DFT-r2SCAN run on Cr2MoV8 (space group C2/m) finished: V 3d orbital occupancy per atom = 4.0, centroid of the occupied V 3d PDOS (EF = 0) = -1.45 eV, Mo 4d orbital occupancy per atom = 5.5, centroid of the occupied Mo 4d PDOS (EF = 0) = -2.23 eV, Cr 3d orbital occupancy per atom = 5.2, centroid of the occupied Cr 3d PDOS (EF = 0) = -1.72 eV